Calculated properties

1. In$_2$PSb in R3m, at 6 GPa: PBEsol volume 27.2 A^3/atom
2. Ga$_3$AlN$_4$ in R3m: HSE06 volume 11.1 A^3/atom
3. Ti$_2$VSi$_3$ in Amm2, at 4 GPa: mBEEF volume 13.5 A^3/atom
4. YScAs$_2$O$_8$ in I$\bar{4}$m2: PBEsol volume 12.3 A^3/atom
5. ScGa$_5$N$_6$ in Cm: PET-OMAD-S (machine-learned potential) volume 11.8 A^3/atom
6. Ba$_4$CaO$_5$ in I4/m: r²SCAN volume 19.8 A^3/atom
7. MoRu$_3$Si$_4$ in R3: r²SCAN volume 13.3 A^3/atom
8. TiSi3O8 in Cmmm: r²SCAN volume 8.4 A^3/atom
9. Y$_4$As$_3$N in Pm$\bar{3}$m: HSE12 volume 22.3 A^3/atom
10. Mo$_2$PtAu in Cmmm: PBEsol volume 15.4 A^3/atom
11. Pb$_4$CdHgS$_4$Se$_2$ in P1: LDA volume 24.6 A^3/atom
12. Ga$_4$AlP$_3$Sb$_2$ in R3m: r²SCAN volume 23.6 A^3/atom
13. GaAl$_3$P$_4$ in P3m1: r²SCAN volume 20.5 A^3/atom
14. AlBN$_2$ in R3m, at 3 GPa: AM05 volume 8.1 A^3/atom
15. Mg$_2$Hg$_2$STe$_3$ in R3m: r²SCAN volume 32.0 A^3/atom
16. CaO$_2$ (calcium peroxide) in Immm: PBEsol volume 12.6 A^3/atom